tetragonal AgBi<sub>4</sub>F<sub>13</sub> [I-4, No. 82], hole transport by HSE06 with spin–orbit coupling (remark: The holes are so heavy that they may hop rather than move in bands, which the calculation assumes) → thermoelectric power (TEP) at 300 K with doping of 1e+18 per cubic centimetre 790 uV/K, thermoelectric power (TEP) at 300 K with doping of 1e+19 per cubic centimetre 592 uV/K, thermoelectric power (TEP) at 300 K with doping of 1e+20 per cubic centimetre 393 uV/K, thermoelectric power (TEP) at 300 K with doping of 1e+21 per cubic centimetre 188 uV/K
orthorhombic CaLu<sub>2</sub>O<sub>4</sub> [Cmcm, No. 63], at 600 K by DFT (r2SCAN) → size of cubic forces relative to harmonic forces in per cent for classical thermal motion 21, 4ph percentage of the scattering rate of heat-carrying modes 18, percentage contribution of tunneling to thermal conductivity 16
monoclinic AgMoO<sub>3</sub>F [P2<sub>1</sub>/m, No. 11], hole transport by HSE06 with spin–orbit coupling → (PF/τ)_max (300 K) 35 ×10¹⁰ W/(m K² s), (PF/τ)_max (600 K) 53 ×10¹⁰ W/(m K² s), (PF/τ)_max (900 K) 53 ×10¹⁰ W/(m K² s)
orthorhombic EuSn [Cmcm, No. 63] by DFT (r2SCAN) → pressure coefficient of the highest-frequency mode 4.7 cm-1/GPa, Grüneisen parameter γ<sub>i</sub> of the highest-wavenumber mode 1.20, lowest mode gamma of vibrations at 50 cm-1 or higher 1.1, bulk modulus 40 GPa
cubic ThPtSn [F-43m, No. 216] by DFT (r2SCAN) → F<sub>vib</sub>(50 K) 18 meV/atom, F<sub>vib</sub>(100 K) 11 meV/atom, F<sub>vib</sub>(200 K) -17 meV/atom, F<sub>vib</sub>(298 K) -57 meV/atom, F<sub>vib</sub>(600 K) -224 meV/atom, F<sub>vib</sub>(1000 K) -506 meV/atom
ZnMnO2 [Pna21] by r²SCAN+U and HSE06 → elastic stiffness constant C<sub>11</sub> 173 GPa, elastic stiffness constant C<sub>12</sub> 116 GPa, elastic stiffness constant C<sub>13</sub> 106 GPa, elastic stiffness constant C<sub>22</sub> 180 GPa, elastic stiffness constant C<sub>23</sub> 112 GPa, elastic stiffness constant C<sub>33</sub> 188 GPa
tetragonal Cu<sub>2</sub>MgO<sub>4</sub> [I4<sub>1</sub>/amd, No. 141], at 300 K by DFT (r2SCAN) → median v<sub>g</sub> (heat carriers, lowest-κ direction) 2.0 km/s, median lifetime of heat-carrying phonons along the direction of lowest thermal conductivity 25 ps
orthorhombic Gd<sub>3</sub>AlO<sub>6</sub> [Cmc2<sub>1</sub>, No. 36], at 600 K by DFT (r2SCAN) → size of cubic forces relative to harmonic forces in per cent for classical thermal motion 22, 4ph percentage of the scattering rate of heat-carrying modes 12, percentage contribution of tunneling to thermal conductivity 21
WBrCl3 [P-1] by r²SCAN+U+rVV10 → W a-axis RMS displacement at 298 K 0.126 Å, root mean square displacement (RMSD) of W along the crystallographic b axis at 298 K 0.123 Å, rms thermal displacement of W atoms parallel to c at 298 K 0.124 Å, Br a-axis RMS displacement at 298 K 0.140 Å, root mean square displacement (RMSD) of Br along the crystallographic b axis at 298 K 0.142 Å, rms thermal displacement of Br atoms parallel to c at 298 K 0.141 Å
rhombohedral CoNiSi<sub>4</sub> [R-3m, No. 166] by DFT (r2SCAN) → unscreened plasma frequency 5.8 eV, r.m.s. band velocity at the Fermi level 0.99 ×10⁶ m/s, ħω_ln 29 meV, root-mean-square phonon energy ħω_2 weighted by electron–phonon coupling 36 meV, λ⟨ω²⟩ 290 meV², phonon energy at 50% of the integrated e-ph coupling strength λ 38 meV
orthorhombic ErAsSe [Pnma, No. 62], at 600 K by DFT (r2SCAN) → median speed of heat-carrying phonons along the highest-κ direction 1.5 km/s, median τ of heat-carrying phonons along the κ<sub>max</sub> direction 4.1 ps
orthorhombic SnO<sub>2</sub> [Pbcn, No. 60], hole transport by r²SCAN with spin–orbit coupling → thermoelectric power (TEP) at 600 K with doping of 1e+18 per cubic centimetre 740 uV/K, thermoelectric power (TEP) at 600 K with doping of 1e+19 per cubic centimetre 542 uV/K, thermoelectric power (TEP) at 600 K with doping of 1e+20 per cubic centimetre 344 uV/K, thermoelectric power (TEP) at 600 K with doping of 1e+21 per cubic centimetre 153 uV/K
monoclinic SrAg<sub>2</sub>SiSe<sub>2</sub>S<sub>2</sub> [C2, No. 5], hole transport by HSE06 with spin–orbit coupling → thermoelectric power (TEP) at 600 K with doping of 1e+18 per cubic centimetre 466 uV/K, thermoelectric power (TEP) at 600 K with doping of 1e+19 per cubic centimetre 272 uV/K, thermoelectric power (TEP) at 600 K with doping of 1e+20 per cubic centimetre 107 uV/K
rock-salt YbSe [Fm-3m, No. 225] by r²SCAN+rVV10 → ΔE<sub>f</sub> -2.29 eV per atom; vs expt.: formation enthalpy = -443.9 kJ/mol (298 K)
triclinic ordered CuIn<sub>0.5</sub>Al<sub>0.5</sub>SeS [P1, No. 1] by DFT (r2SCAN) → mean onsite force constant of the copper atoms 58 N/m, mean onsite force constant of the indium atoms 148 N/m, mean onsite force constant of the aluminum atoms 177 N/m, mean onsite force constant of the selenium atoms 142 N/m, mean onsite force constant of the sulfur atoms 154 N/m
monoclinic Bi<sub>2</sub>TeO<sub>6</sub> [P2<sub>1</sub>/c, No. 14], n-type carriers by HSE06 with spin–orbit coupling → (PF/τ)_max (300 K) 17 ×10¹⁰ W/(m K² s), (PF/τ)_max (600 K) 25 ×10¹⁰ W/(m K² s), (PF/τ)_max (900 K) 27 ×10¹⁰ W/(m K² s)